## w-Zn0.67Mg0.33O containing uncompensated V_O at 4.17% of the O sites, zero stress, one Zn32Mg16O46 SQS supercell, coherent switching path through the planar layered-hexagonal structure
DFT-PBEsol results
remark: not checked against measurements
ferroelectric switching barrier: 64.7 meV per formula unit
end-point energy difference of the switching path (final minus initial) at fixed dopant arrangement: -0.2 meV per formula unit
P_sp (half the switching charge along c): 83.0 μC cm⁻²

## loss of one I atom from adsorbed SiCl2I to the Co/Si-terminated CoSi2(110) surface, leaving SiCl2* and I*
optB88-vdW//rev-vdW-DF2 results
remark: the same calculation in rev-vdW-DF2 missed its lab check
forward barrier E_a,fwd, referenced to the adsorbed reactant: 0.09 eV